DFT results

compound & system & method & remark & result \\
\hline
W(110) (clean surface) & MoCl5 adsorbed on a full inhibitor layer of CF3COOH (bound by CF3COOH → C2OF3* + O* + ½ H2; 3.4 per nm²), less one molecule per cell,, 1.48 nm² cell & transition-state theory on optB88-vdW//r²SCAN+rVV10 & not checked against measurements; with estimated vibrations & Arrhenius activation energy of molecular desorption at 400 °C 2.12 eV; log10(k_des/s⁻¹) for molecular desorption at 250 °C -1.8; log10(k_des/s⁻¹) for molecular desorption at 400 °C 2.8; log10(k_des/s⁻¹) for molecular desorption at 550 °C 5.7 \\
w-CoO(0001) with a bridging OH density of 5.7 × 10¹⁴ cm⁻² (Co native oxide model) & HfCl4 adsorbed on a full inhibitor layer of aniline (bound by aniline + OH* → C6H6N* + H2O; 3.6 per nm²), less one molecule per cell,, 1.40 nm² cell & transition-state theory on optB88-vdW//r²SCAN+rVV10 & not checked against measurements; this method nearly closes the oxide's gap; with estimated vibrations & Arrhenius activation energy of molecular desorption at 250 °C 2.59 eV; log10(k_des/s⁻¹) for molecular desorption at 150 °C -12.9; log10(k_des/s⁻¹) for molecular desorption at 250 °C -7.0; log10(k_des/s⁻¹) for molecular desorption at 350 °C -3.0 \\
Ru(0001) (clean surface) & (1-ethyl-1,4-cyclohexadiene)(ethylbenzene)ruthenium adsorbed on a full inhibitor layer of trimethoxy(propyl)silane (bound by Si(nPr)(OMe)3 → SiC6H15O3* + ½ H2; 1.9 per nm²), less one molecule per cell,, 1.57 nm² cell & transition-state theory on optB88-vdW//r²SCAN+rVV10 & not checked against measurements; with estimated vibrations & Arrhenius activation energy of molecular desorption at 250 °C 1.54 eV; log10(k_des/s⁻¹) for molecular desorption at 150 °C 0.3; log10(k_des/s⁻¹) for molecular desorption at 250 °C 3.8; log10(k_des/s⁻¹) for molecular desorption at 350 °C 6.1 \\
a-SiO2 (4.1 OH/nm²) & HfCl4 adsorbed on a full inhibitor layer of CF3COOH (bound by CF3COOH + OH* → C2O2F3* + H2O; 3.4 per nm²), 1.45 nm² cell & transition-state theory on ωB97M-V//r²SCAN+rVV10 & not checked against measurements; one patch of a glass that a learned potential made; the slab has a lower form; with estimated vibrations & Arrhenius activation energy of molecular desorption at 250 °C 0.76 eV; log10(k_des/s⁻¹) for molecular desorption at 150 °C 8.8; log10(k_des/s⁻¹) for molecular desorption at 250 °C 10.6; log10(k_des/s⁻¹) for molecular desorption at 350 °C 11.7 \\
a-HfO2 (6.7 OH/nm²) & tetrakis(ethylmethylamido)hafnium adsorbed on a full inhibitor layer of (dimethylamino)trimethylsilane (bound by SiMe3(NMe2) + H* → SiC3H9* + C2H7N; 2.5 per nm²), less one molecule per cell,, 1.19 nm² cell & transition-state theory on HSE06-D3(BJ)//r²SCAN+rVV10 & not checked against measurements; crowded by its periodic images; one patch of a glass that a learned potential made; with estimated vibrations & Arrhenius activation energy of molecular desorption at 250 °C 1.30 eV; log10(k_des/s⁻¹) for molecular desorption at 150 °C 5.0; log10(k_des/s⁻¹) for molecular desorption at 250 °C 8.0; log10(k_des/s⁻¹) for molecular desorption at 350 °C 10.0 \\
a-Al2O3 (7.2 OH/nm²) & WOCl4 adsorbed, 1.11 nm² cell & transition-state theory on r²SCAN+rVV10 & not checked against measurements; includes a surface proton's move; one patch of a glass that a learned potential made; the slab has a lower form & Arrhenius activation energy of molecular desorption at 250 °C 1.64 eV; log10 of the prefactor of molecular desorption in s⁻¹ at 250 °C 18.0; log10(k_des/s⁻¹) for molecular desorption at 150 °C -1.5; log10(k_des/s⁻¹) for molecular desorption at 250 °C 2.3; log10(k_des/s⁻¹) for molecular desorption at 350 °C 4.8; log10(k_des/s⁻¹) for molecular desorption at 450 °C 6.6 \\
Mo(110) (clean surface) & bis(cyclopentadienyl)dihydridomolybdenum adsorbed on a full inhibitor layer of acetylacetone (enol) (bound by Hacac → C5H7O2* + ½ H2; 3.3 per nm²), 1.54 nm² cell & transition-state theory on optB88-vdW//r²SCAN+rVV10 & not checked against measurements; with estimated vibrations & Arrhenius activation energy of molecular desorption at 250 °C 0.62 eV; log10(k_des/s⁻¹) for molecular desorption at 150 °C 9.6; log10(k_des/s⁻¹) for molecular desorption at 250 °C 11.1; log10(k_des/s⁻¹) for molecular desorption at 350 °C 12.0 \\
amorphous Ta2O5 with 4.7 OH per nm² & (ethylcyclopentadienyl)(pyrrolyl)ruthenium adsorbed, 1.27 nm² cell & transition-state theory on optB88-vdW//r²SCAN+rVV10 & not checked against measurements; one patch of a glass that a learned potential made; the slab has a lower form & Arrhenius activation energy of molecular desorption at 250 °C 2.01 eV; log10(k_des/s⁻¹) for molecular desorption at 150 °C -5.2; log10(k_des/s⁻¹) for molecular desorption at 250 °C -0.6; log10(k_des/s⁻¹) for molecular desorption at 350 °C 2.5; log10(k_des/s⁻¹) for molecular desorption at 450 °C 4.7 \\
Cu2O(100) with a bridging OH density of 5.6 nm⁻², as a model of the native oxide on Cu & bis(ethylcyclopentadienyl)ruthenium adsorbed on a full inhibitor layer of ethanol (bound by EtOH + OH* → C2H5O* + H2O; 5.6 per nm²), less one molecule per cell,, 1.43 nm² cell & transition-state theory on optB88-vdW//r²SCAN+rVV10 & not checked against measurements; with estimated vibrations & Arrhenius activation energy of molecular desorption at 250 °C 0.78 eV; log10(k_des/s⁻¹) for molecular desorption at 150 °C 8.9; log10(k_des/s⁻¹) for molecular desorption at 250 °C 10.7; log10(k_des/s⁻¹) for molecular desorption at 350 °C 11.9 \\
pristine TiN(100) & MoOCl4 adsorbed on a full inhibitor layer of acetylacetone (enol) (bound by Hacac → C5H7O2* + ½ H2; 3.4 per nm²), less one molecule per cell,, 1.78 nm² cell & transition-state theory on optB88-vdW//r²SCAN+rVV10 & not checked against measurements; its electronic state is in doubt; with estimated vibrations & Arrhenius activation energy of molecular desorption at 400 °C 2.77 eV; log10(k_des/s⁻¹) for molecular desorption at 250 °C -7.8; log10(k_des/s⁻¹) for molecular desorption at 400 °C -1.9; log10(k_des/s⁻¹) for molecular desorption at 550 °C 1.9 \\
amorphous Si3N4 with 4.3 NH2 and 4.3 NH per nm² & bis(acetylacetonato)dioxomolybdenum adsorbed, 2.33 nm² cell & transition-state theory on HSE06-D3(BJ)//r²SCAN+rVV10 & not checked against measurements; one patch of a glass that a learned potential made; the slab has a lower form & Arrhenius activation energy of molecular desorption at 250 °C 1.26 eV; log10(k_des/s⁻¹) for molecular desorption at 150 °C 4.5; log10(k_des/s⁻¹) for molecular desorption at 250 °C 7.4; log10(k_des/s⁻¹) for molecular desorption at 350 °C 9.3; log10(k_des/s⁻¹) for molecular desorption at 450 °C 10.7 \\
H/Si(100)-(2×1) at one H per dimer atom & (benzene)(1,3-cyclohexadiene)ruthenium adsorbed, 1.18 nm² cell & transition-state theory on rev-vdW-DF2//r²SCAN+rVV10 & not checked against measurements & Arrhenius activation energy of molecular desorption at 250 °C 0.45 eV; log10(k_des/s⁻¹) for molecular desorption at 150 °C 11.9; log10(k_des/s⁻¹) for molecular desorption at 250 °C 13.0 \\
bare Co(0001) & tetrakis(dimethylamido)titanium adsorbed, 0.84 nm² cell & transition-state theory on optB88-vdW//r²SCAN+rVV10 & not checked against measurements; crowded by its periodic images & Arrhenius activation energy of molecular desorption at 250 °C 1.85 eV; log10(k_des/s⁻¹) for molecular desorption at 150 °C 0.5; log10(k_des/s⁻¹) for molecular desorption at 250 °C 4.7; log10(k_des/s⁻¹) for molecular desorption at 350 °C 7.5; log10(k_des/s⁻¹) for molecular desorption at 450 °C 9.6 \\
a-TiO2 (4.1 OH/nm²) & HfCl4 adsorbed on a full inhibitor layer of ethanol (bound by EtOH + OH* → C2H5O* + H2O; 4.1 per nm²), 1.46 nm² cell & transition-state theory on HSE06-D3(BJ)//r²SCAN+rVV10 & not checked against measurements; one patch of a glass that a learned potential made; with estimated vibrations & Arrhenius activation energy of molecular desorption at 250 °C 1.87 eV; log10(k_des/s⁻¹) for molecular desorption at 150 °C -3.7; log10(k_des/s⁻¹) for molecular desorption at 250 °C 0.5; log10(k_des/s⁻¹) for molecular desorption at 350 °C 3.4 \\
Cu(111) (clean surface) & HfI4 adsorbed on a full inhibitor layer of acetylacetone (enol) (bound by Hacac → C5H7O2* + ½ H2; 2.7 per nm²), less one molecule per cell,, 1.48 nm² cell & transition-state theory on r²SCAN+rVV10 & not checked against measurements; the inhibitors move aside, over an unknown barrier; with estimated vibrations & Arrhenius activation energy of molecular desorption at 250 °C 3.55 eV; log10 of the prefactor of molecular desorption in s⁻¹ at 250 °C 18.2; log10(k_des/s⁻¹) for molecular desorption at 150 °C -24.2; log10(k_des/s⁻¹) for molecular desorption at 250 °C -16.1; log10(k_des/s⁻¹) for molecular desorption at 350 °C -10.6 \\
hydroxylated m-ZrO2(-111) surface (4.5 bridging OH/nm²) & (cyclopentadienyl)trimethoxohafnium adsorbed, 1.33 nm² cell & transition-state theory on r²SCAN+rVV10 & not checked against measurements; includes a rearrangement of the surface & Arrhenius activation energy of molecular desorption at 250 °C 3.44 eV; log10 of the prefactor of molecular desorption in s⁻¹ at 250 °C 23.8; log10(k_des/s⁻¹) for molecular desorption at 150 °C -17.1; log10(k_des/s⁻¹) for molecular desorption at 250 °C -9.3; log10(k_des/s⁻¹) for molecular desorption at 350 °C -4.0; log10(k_des/s⁻¹) for molecular desorption at 450 °C -0.2 \\